Calculated properties

Mg2PbSnSe4 (Pmm2, orthorhombic), neutral lead-on-tin antisite (PbSn), 32-atom cell
functional: hybrid DFT (HSE06)
mean outward shift of the defect site's first shell of neighbours: 0.028 Å
largest shift of a host atom: 0.039 Å

Zr5Pb3Sb (P6_3/mcm, hexagonal), neutral zirconium-site vacancy (VZr) (7-fold site), 36-atom cell
functional: DFT (r2SCAN)
mean outward shift of the defect site's first shell of neighbours: -0.088 Å
largest shift of a host atom: 0.157 Å

YWN3 (R3c), neutral W-on-Y antisite, 40-atom cell
functional: DFT (r2SCAN)
mean outward shift of the defect site's first shell of neighbours: -0.228 Å
largest shift of a host atom: 0.515 Å

Sc3ZrO (Cm, monoclinic), neutral oxygen-site vacancy (VO) (next to 5 Sc and 1 Zr), 30-atom cell
functional: DFT (r2SCAN)
mean outward shift of the defect site's first shell of neighbours: 0.061 Å
largest shift of a host atom: 0.094 Å

Cs3NbO8 (I-42m, tetragonal), neutral cesium-site vacancy (VCs) (8-fold site), 24-atom cell
functional: DFT (r2SCAN)
mean outward shift of the defect site's first shell of neighbours: 0.048 Å
largest shift of a host atom: 0.148 Å

Pb7Se6Te (R-3m, rhombohedral), neutral lead-site vacancy (VPb) (site 3 of 4), 42-atom cell
functional: DFT (r2SCAN)
mean outward shift of the defect site's first shell of neighbours: 0.088 Å
largest shift of a host atom: 0.136 Å

Hf2Nb4CN5 (P3m1), neutral N-on-C antisite, 48-atom cell
functional: DFT (r2SCAN)
mean outward shift of the defect site's first shell of neighbours: 0.013 Å
largest shift of a host atom: 0.027 Å

SrPd2Zn (C2/m), neutral Zn vacancy (site 2 of 2), 36-atom cell
functional: DFT (r2SCAN)
mean outward shift of the defect site's first shell of neighbours: -0.003 Å
largest shift of a host atom: 0.247 Å

Y3ZnGa3Ge2 (P31m, trigonal), neutral germanium-site vacancy (VGe), 27-atom cell
functional: DFT (r2SCAN)
mean outward shift of the defect site's first shell of neighbours: -0.056 Å
largest shift of a host atom: 0.115 Å

TiPt4S10 (P-3m1, trigonal), neutral platinum-site vacancy (VPt) (site 2 of 2), 45-atom cell
functional: r2SCAN+D3(BJ)
mean outward shift of the defect site's first shell of neighbours: 0.077 Å
largest shift of a host atom: 0.463 Å

K2TiWN4 (I-4, tetragonal), neutral titanium-on-tungsten antisite (TiW), 40-atom cell
functional: DFT (r2SCAN)
mean outward shift of the defect site's first shell of neighbours: 0.032 Å
largest shift of a host atom: 0.145 Å

Rb2PdF2Cl2 (Pmm2, orthorhombic), neutral fluorine-site vacancy (VF), 28-atom cell
functional: DFT (r2SCAN)
mean outward shift of the defect site's first shell of neighbours: 0.055 Å
largest shift of a host atom: 0.220 Å

Pd7Au6Sn3 (P4/mmm, tetragonal), neutral tin-on-gold antisite (SnAu) (site 3 of 3), 32-atom cell
functional: DFT (r2SCAN)
mean outward shift of the defect site's first shell of neighbours: 0.027 Å
largest shift of a host atom: 0.173 Å

Ta2WCN2 (P1, triclinic), neutral tantalum-site vacancy (VTa) (6-fold site), 36-atom cell
functional: DFT (r2SCAN)
mean outward shift of the defect site's first shell of neighbours: 0.059 Å
largest shift of a host atom: 0.132 Å

Fe3PtAl4 (P4/mmm, tetragonal), neutral iron-site vacancy (VFe) (site 1 of 3), 32-atom cell
functional: DFT (PBEsol)
mean outward shift of the defect site's first shell of neighbours: -0.031 Å
largest shift of a host atom: 0.051 Å

TiNb2Ru4Al (R-3m, rhombohedral), neutral niobium-on-titanium antisite (NbTi), 32-atom cell
functional: DFT (r2SCAN)
mean outward shift of the defect site's first shell of neighbours: 0.033 Å
largest shift of a host atom: 0.034 Å

In2Ga4As5Sb (Pm, monoclinic), neutral arsenic-on-gallium antisite (AsGa) (site 2 of 4), 24-atom cell
functional: DFT (r2SCAN)
mean outward shift of the defect site's first shell of neighbours: 0.106 Å
largest shift of a host atom: 0.129 Å

Hf4SiN3 (P6_3/mmc, hexagonal), neutral silicon-on-nitrogen antisite (SiN) (site 1 of 2), 64-atom cell
functional: DFT (r2SCAN)
mean outward shift of the defect site's first shell of neighbours: 0.135 Å
largest shift of a host atom: 0.175 Å

In5Al3As8 (Cm), neutral As vacancy (site 3 of 8), 32-atom cell
functional: DFT (r2SCAN)
mean outward shift of the defect site's first shell of neighbours: -0.268 Å
largest shift of a host atom: 0.542 Å

Y4CoGa3 (Pmm2), neutral Co-on-Ga antisite (site 2 of 3), 32-atom cell
functional: DFT (r2SCAN)
remark: doubtful: the result may have an error that comes from the set-up or the analysis
mean outward shift of the defect site's first shell of neighbours: 0.018 Å

In6GaNAs6 (Cm, monoclinic), neutral indium-site vacancy (VIn) (site 5 of 6), 42-atom cell
functional: DFT (r2SCAN)
mean outward shift of the defect site's first shell of neighbours: -0.361 Å
largest shift of a host atom: 0.383 Å

CaScPt2Al (I-4m2, tetragonal), neutral aluminum-site vacancy (VAl), 45-atom cell
functional: DFT (r2SCAN)
mean outward shift of the defect site's first shell of neighbours: 0.031 Å
largest shift of a host atom: 0.248 Å

Zr4VC2N3 (Imm2, orthorhombic), neutral zirconium-site vacancy (v_Zr) (site 3 of 4), 30-atom cell
functional: DFT (r2SCAN)
mean outward shift of the defect site's first shell of neighbours: 0.116 Å
largest shift of a host atom: 0.134 Å

MnGeCl4 (C2/m, monoclinic), neutral chlorine-on-germanium antisite (ClGe), 36-atom cell
functional: r2SCAN+rVV10
mean outward shift of the defect site's first shell of neighbours: 0.372 Å
largest shift of a host atom: 0.555 Å

Mg3HfCo8 (P3m1, trigonal), neutral cobalt-site vacancy (VCo) (site 1 of 4), 36-atom cell
functional: DFT (PBEsol)
mean outward shift of the defect site's first shell of neighbours: -0.007 Å
largest shift of a host atom: 0.032 Å

TiTaB3 (Cmcm, orthorhombic), neutral tantalum-on-titanium antisite (TaTi), 50-atom cell
functional: DFT (r2SCAN)
mean outward shift of the defect site's first shell of neighbours: 0.018 Å
largest shift of a host atom: 0.021 Å

RhAl6Ge2 (P31m, trigonal), neutral germanium-site vacancy (VGe), 54-atom cell
functional: DFT (r2SCAN)
mean outward shift of the defect site's first shell of neighbours: -0.266 Å
largest shift of a host atom: 0.378 Å

SrCr2As2 (I4/mmm, tetragonal), neutral arsenic-site vacancy (VAs), 25-atom cell
functional: DFT (PBEsol)
remark: not the ground state; doubtful
mean outward shift of the defect site's first shell of neighbours: -0.270 Å
largest shift of a host atom: 0.540 Å

TiMoCN (P6_3mc, hexagonal), neutral molybdenum-on-titanium antisite (MoTi), 32-atom cell
functional: DFT (r2SCAN)
mean outward shift of the defect site's first shell of neighbours: -0.029 Å
largest shift of a host atom: 0.084 Å

Ta3V2CN4 (P-6m2, hexagonal), neutral carbon-site vacancy (v_C), 40-atom cell
functional: DFT (r2SCAN)
mean outward shift of the defect site's first shell of neighbours: 0.070 Å
largest shift of a host atom: 0.084 Å

TaNbSi2P2 (P4mm, tetragonal), neutral phosphorus-site vacancy (VP) (next to 1 Nb, 4 P and 4 Ta), 24-atom cell
functional: DFT (r2SCAN)
mean outward shift of the defect site's first shell of neighbours: 0.008 Å
largest shift of a host atom: 0.075 Å

Na2ThF6 (P321, trigonal), neutral sodium-site vacancy (VNa), 27-atom cell
functional: DFT (r2SCAN)
mean outward shift of the defect site's first shell of neighbours: 0.073 Å
largest shift of a host atom: 0.340 Å